Q: What does PBE give for a sheet of MgPbO2 (-3% biaxial strain in its plane)?
A: The calculated band gap is 2.58 eV.

Q: What does PBEsol give for C1 O1 Tl2 (P3m1)?
A: The ΔEf is 0.54 eV atom⁻¹.